Simulation summary

## Nb1 Ni1 V1 (space group Imma, No. 74)
DFT-r2SCAN results
net moment: 0.27 μB/atom

## Ca1 In2 Te4 (space group I4/m, No. 87)
r²SCAN+rVV10 results
energy above hull: 92 meV/atom
cohesive energy: 3.26 eV/atom
density: 5.11 g/cm³
formation energy with spin-orbit coupling: -0.753 eV/atom

## In1 S4 Sn2 (space group Cmmm, No. 65)
DFT-r2SCAN results
plasma frequency: 3.76 eV
rms Fermi velocity: 7.06 ×10⁵ m/s
resistivity times mean free path: 26.1 ×10⁻¹⁶ Ω m²
lowest plasma frequency: 3.52 eV
highest plasma frequency: 4.08 eV
resistivity times mean free path along best axis: 21.7 ×10⁻¹⁶ Ω m²

## Pd2 Ru1 Y4 (space group R-3m, No. 166)
DFT-r2SCAN results
interband ε2 (0.5 eV): 61
interband ε2 (0.75 eV): 54
interband ε2 (1 eV): 35
interband ε2 (1.25 eV): 22
interband ε2 (1.5 eV): 18
interband ε2 (2 eV): 10

## YVMnGe2 (space group I-4m2)
DFT-r2SCAN results
electrons per atom (filled shells, Y 4d): 2.1
band centre from the Fermi level (filled shells, Y 4d): -2.60 eV
electrons per atom (filled shells, V 3d): 3.9
band centre from the Fermi level (filled shells, V 3d): -1.61 eV
electrons per atom (filled shells, Mn 3d): 5.7
band centre from the Fermi level (filled shells, Mn 3d): -2.83 eV

## As1 Rb3 Se16 (space group Fd-3, No. 203)
r²SCAN+rVV10 results
gap slope with pressure: -3.0 meV/GPa
computed gap slope with log volume: 0.06 eV
computed least direct gap slope with log volume: 0.00 eV
hydrostatic bulk modulus: 19.9 GPa

## Sr2AuNpS5 (space group Cmc21)
DFT-r2SCAN results
states at Fermi level with spin-orbit coupling: 0.34 per eV per atom

## Al3 Au4 Cu1 La2 (space group P-4m2, No. 115)
DFT-r2SCAN results
states at the Fermi level per eV per atom of its element (La 5d): 0.87
states at the Fermi level per eV per atom of its element (La 4f): 0.086
states at the Fermi level per eV per atom of its element (Cu 3d): 0.11
states at the Fermi level per eV per atom of its element (Au 5d): 0.092
states at the Fermi level per eV per atom of its element (Al 3p): 0.54

## Cu4 La3 O2 P4 (space group I4/mmm, No. 139)
DFT-r2SCAN results
bulk modulus: 96 GPa

## Al2 Ca1 Ir1 Pt1 (space group P4/nmm, No. 129)
DFT-r2SCAN results
resistivity times mean free path along worst axis: 29.8 ×10⁻¹⁶ Ω m²

## Mg1 S2 Zn1 (space group Pmn21, No. 31)
DFT-r2SCAN results
energy of formation: -1.30 eV/atom

## O6 Re1 Sr2 Tm1 (space group Fm-3m, No. 225)
DFT-r2SCAN results
nearest neighbours (Re–O): 1.95 Å
nearest neighbours (Tm–O): 2.15 Å
nearest neighbours (Sr–O): 2.90 Å

## Ag1 La2 Mg1 (space group P4/mmm, No. 123)
DFT-r2SCAN results
colour CIELAB (L*): 80
colour CIELAB (a*): 0.00
colour CIELAB (b*): 4
colour CIELAB (C*): 4

## Ge6 La2 Zn3 (space group Cmcm, No. 63)
DFT-r2SCAN results
states at the Fermi level: 0.23 per eV per atom

## La6Co2Sn (space group C2/m)
DFT-r2SCAN results
net moment: 0.00 μB/atom

## Ca3 Ga9 Zn2 (space group Immm, No. 71)
DFT-r2SCAN results
electrons per atom (filled shells, Zn 3d): 10
band centre from the Fermi level (filled shells, Zn 3d): -7.88 eV
electrons per atom (filled shells, Ga 4s): 1.2
band centre from the Fermi level (filled shells, Ga 4s): -6.64 eV
electrons per atom (filled shells, Ga 4p): 2.5
band centre from the Fermi level (filled shells, Ga 4p): -3.46 eV